Calculated properties

PBE predicts that monoclinic Fe₂PtNi (space group P2/m, #10) (uniaxial [010] strain of +3%) has a first-shell Ni bond distance (max.) of 2.743 Å and a mean lateral strain ε_lat of -0.992 %.

r2SCAN predicts that monoclinic Cs₃Rb₅O₄ (space group Cm, #8) (Cm ordering, 42% unlike pairs) (remark: doubtful: it includes the strain energy of another functional's geometry) has an E_form of -1.1 eV per atom.

PBEsol predicts that MgNd (space group P4/mmm) (+1% biaxial strain in the (001) plane) has an a of 3.867 Å.

r2SCAN predicts that Pd3Au3Sn2 (space group Pmm2) (-2.4% biaxial strain in the (001) plane) has an atomic volume of 17 Å³ per atom.

r2SCAN gives rhombohedral LuSbO₃ (space group R3̄, #148) an atomic volume of 15 Å³ per atom.

PBEsol predicts that tetragonal Sc₅In₂N₇ (space group I4/mmm, #139) (at 3 gigapascals) has an atomic volume of 11 Å³ per atom.

PET-OMat-S (machine-learned potential) gives rhombohedral Al₄Ga₃As₇ (space group R3m, #160) (R3m ordering, 14% unlike pairs) an atomic volume of 24 Å³ per atom.

SCAN predicts that hexagonal W₂Mn₃Si (space group P6₃/mmc, #194) (under uniaxial strain of -3.6% in the [0001] direction, other dimensions fixed) has an electronic DOS in a window of about ±0.4 eV centered on the Fermi energy of 0.719 states/eV per atom, a spin polarization near the Fermi level of 38.09 % and a maximum spin magnetic moment on a single atom of 1.606 μB.

PBE+rVV10L gives TiPtS4 (space group P2/m) (at 4.5 GPa) an atomic volume of 17 Å³ per atom.

HSE06@PBE predicts that monoclinic Ge₄S₂SeTe (space group Pm, #6) (+2% biaxial (001) strain at constant perpendicular cell length) has a theoretical energy band gap of 1.3 eV.

PBE+D3(BJ) gives monoclinic BiSb₃Se₄Te₂ (space group Pm, #6) (-1.5% (001) biaxial strain) an a of 7.059 Å, a length of lattice vector b of 4.066 Å, a lattice constant c of 10.02 Å, a theoretical density of 6.799 g/cc, a mean nearest-neighbor separation of 2.838 Å and a d_min(Se–first shell) of 2.727 Å.

PBEsol gives rhombohedral K₄PbP₂ (space group R3̄m, #166) an electronic DOS in a window of about ±0.2 eV centered on the Fermi energy of 0.936 states/eV per atom, an arithmetic mean of the Voigt and Reuss shear moduli of 7.38 GPa, a Hill-averaged Young's modulus of 19.16 GPa, a C11 of 29.71 GPa, a C12 of 11.60 GPa and a C13 of 9.50 GPa.